DFT results

formula, symmetry, method, result
LaRhScSi2, "I-4m2, tetragonal", r2SCAN, lattice constant a 4.198 Å; lattice constant c 11.11 Å; density 5.817 g/cm³; mean distance to the nearest neighbour 2.661 Å
Ge2O6Ti, "P-31m, trigonal", PBEsol, calculated band gap 2.1 eV